Simulation summary

Mg3Y3PdCuAl (P3, no. 143), neutral magnesium self-interstitial (Mg_i), 27-atom cell by r²SCAN -> DOS near E_F (about ±0.4 eV) 0.615 states/eV per atom